First-principles data

| crystal | system | method | remark | r_min from S to the host [Å] | coordination number of S |
|---|---|---|---|---|---|
| an extra S atom in amorphous Ta2N | mean over cells, at the highest saddle of the easiest endless path | r2SCAN | a learned potential made the glass | 2.28 | 6 |